{"compound": "orthorhombic KSi2N3", "space_group": "Cmc2_1, no. 36", "method": "a search for hops corrected in HSE06 (with a learned potential, which alone relaxed some or all structures)", "HSE06 diffusion barrier for interstitial copper along the most favourable path [eV]": 1.018}
{"compound": "orthorhombic CaMnGeO4", "space_group": "Pnma, no. 62", "method": "HSE06 (on a learned potential's structures, which DFT didn't relax again where its forces were small, with any size correction from that potential's own relaxations, and in HSE06's lattice)", "remark": "here with no correction for the supercell's size", "HSE06 diffusion barrier for interstitial copper along the most favourable path [eV]": 1.235}
{"compound": "cubic Ba2InSbO6", "space_group": "Fm-3m, no. 225", "system": "ion: Cu, by: interstitial, directions: 1", "method": "a search for hops corrected in HSE06 (with a learned potential, which alone relaxed some or all structures)", "HSE06 diffusion barrier for interstitial copper along the most favourable path [eV]": 1.11}
{"compound": "Ba2NdSbO6", "space_group": "R-3", "system": "ion: Cu, by: interstitial, directions: 1", "method": "a search for hops corrected in HSE06 (with a learned potential, which alone relaxed some or all structures)", "HSE06 diffusion barrier for interstitial copper along the most favourable path [eV]": 1.255}
{"compound": "rock-salt BaO", "space_group": "Fm-3m, no. 225", "system": "ion: Cu, by: interstitial, directions: 1", "method": "a search for hops corrected in HSE06 (with a learned potential, which alone relaxed some or all structures)", "remark": "here with no correction for the supercell's size", "HSE06 diffusion barrier for interstitial copper along the most favourable path [eV]": 0.469}
{"compound": "trigonal LaFeTeO6", "space_group": "P312, no. 149", "system": "ion: Cu, by: interstitial, directions: 1", "method": "HSE06 (on a learned potential's structures, which DFT didn't relax again where its forces were small, with any size correction from that potential's own relaxations, and in HSE06's lattice)", "HSE06 diffusion barrier for interstitial copper along the most favourable path [eV]": 0.239}
{"compound": "tetragonal ordered Ta0.5Nb0.5O2", "space_group": "I4_1/a, no. 88", "system": "ion: Cu, by: interstitial, directions: 1", "method": "HSE06 (on a learned potential's structures, which DFT didn't relax again where its forces were small, with any size correction from that potential's own relaxations, and in HSE06's lattice)", "HSE06 diffusion barrier for interstitial copper along the most favourable path [eV]": 0.229}
{"compound": "orthorhombic CaHfO3", "space_group": "Pnma, no. 62", "method": "HSE06 (on a learned potential's structures, which DFT didn't relax again where its forces were small, with any size correction from that potential's own relaxations, and in HSE06's lattice)", "HSE06 diffusion barrier for interstitial copper along the most favourable path [eV]": 0.52}
{"compound": "ilmenite-type ZnTiO3", "method": "HSE06 (on a learned potential's structures, which DFT didn't relax again where its forces were small, with any size correction from that potential's own relaxations, and in HSE06's lattice)", "HSE06 diffusion barrier for interstitial copper along the most favourable path [eV]": 0.726}
{"compound": "mullite-type YMn2O5", "method": "HSE06 (on a learned potential's structures, which DFT didn't relax again where its forces were small, with any size correction from that potential's own relaxations, and in HSE06's lattice)", "HSE06 diffusion barrier for interstitial copper along the most favourable path [eV]": 1.386}
{"compound": "orthorhombic Ba2SiO4", "space_group": "Pnma", "method": "HSE06 (on a learned potential's structures, which DFT didn't relax again where its forces were small, with any size correction from that potential's own relaxations, and in HSE06's lattice)", "HSE06 diffusion barrier for interstitial copper along the most favourable path [eV]": 0.806}
{"compound": "monoclinic Mn2O(BO3)", "space_group": "P2_1/c, no. 14", "method": "HSE06 (on a learned potential's structures, which DFT didn't relax again where its forces were small, with any size correction from that potential's own relaxations, and in HSE06's lattice)", "HSE06 diffusion barrier for interstitial copper along the most favourable path [eV]": 0.315}
{"compound": "Sc4Ti3O12", "space_group": "P-1", "method": "a search for hops corrected in HSE06 (with a learned potential, which alone relaxed some or all structures)", "remark": "here with no correction for the supercell's size", "HSE06 diffusion barrier for interstitial copper along the most favourable path [eV]": 0.948}
{"compound": "Li5ScO4", "space_group": "Pbca", "system": "ion: Cu, by: interstitial, directions: 1", "method": "a search for hops corrected in HSE06 (with a learned potential, which alone relaxed some or all structures)", "HSE06 diffusion barrier for interstitial copper along the most favourable path [eV]": 0.796}
{"compound": "trigonal ordered Ge0.5Si0.5O2", "space_group": "P3_121, no. 152", "system": "ion: Cu, by: interstitial, directions: 1", "method": "a search for hops corrected in HSE06 (with a learned potential, which alone relaxed some or all structures)", "HSE06 diffusion barrier for interstitial copper along the most favourable path [eV]": 0.107}
{"compound": "ilmenite CdTiO3", "method": "HSE06 (on a learned potential's structures, which DFT didn't relax again where its forces were small, with any size correction from that potential's own relaxations, and in HSE06's lattice)", "HSE06 diffusion barrier for interstitial copper along the most favourable path [eV]": 1.347}
{"compound": "orthorhombic Ba2Sc2O5", "space_group": "Pbam, no. 55", "method": "a search for hops corrected in HSE06 (with a learned potential, which alone relaxed some or all structures)", "HSE06 diffusion barrier for interstitial copper along the most favourable path [eV]": 1.58}
{"compound": "orthorhombic Na2W2O7", "space_group": "Cmc2_1, no. 36", "method": "HSE06 (on a learned potential's structures, which DFT didn't relax again where its forces were small, with any size correction from that potential's own relaxations, and in HSE06's lattice)", "remark": "here with no correction for the supercell's size", "HSE06 diffusion barrier for interstitial copper along the most favourable path [eV]": 0.266}
{"compound": "orthorhombic PaVO5", "space_group": "Pbcm, no. 57", "system": "ion: Cu, by: interstitial, directions: 1", "method": "a search for hops corrected in HSE06 (with a learned potential, which alone relaxed some or all structures)", "remark": "here with no correction for the supercell's size", "HSE06 diffusion barrier for interstitial copper along the most favourable path [eV]": 0.62}
{"compound": "tetragonal NiSb2O4", "space_group": "P4_2/mbc, no. 135", "system": "ion: Cu, by: interstitial, directions: 1", "method": "a search for hops corrected in HSE06 (with a learned potential, which alone relaxed some or all structures)", "remark": "here with no correction for the supercell's size", "HSE06 diffusion barrier for interstitial copper along the most favourable path [eV]": 0.319}
{"compound": "monoclinic Ga3SiCN3", "space_group": "Pm, no. 6", "method": "HSE06 (on a learned potential's structures, which DFT didn't relax again where its forces were small, with any size correction from that potential's own relaxations, and in HSE06's lattice)", "HSE06 diffusion barrier for interstitial copper along the most favourable path [eV]": 1.057}
{"compound": "triclinic K2Si4O9", "space_group": "P-1, no. 2", "system": "ion: Cu, by: interstitial, directions: 1", "method": "a search for hops corrected in HSE06 (with a learned potential, which alone relaxed some or all structures)", "remark": "here with no correction for the supercell's size", "HSE06 diffusion barrier for interstitial copper along the most favourable path [eV]": 0.732}
{"compound": "Ba2CoSi2O7", "space_group": "P-421m", "method": "HSE06 (on a learned potential's structures, which DFT didn't relax again where its forces were small, with any size correction from that potential's own relaxations, and in HSE06's lattice)", "remark": "here with no correction for the supercell's size", "HSE06 diffusion barrier for interstitial copper along the most favourable path [eV]": 0.531}
{"compound": "Hf3SiO8", "space_group": "I-42m", "method": "a search for hops corrected in HSE06 (with a learned potential, which alone relaxed some or all structures)", "HSE06 diffusion barrier for interstitial copper along the most favourable path [eV]": 0.992}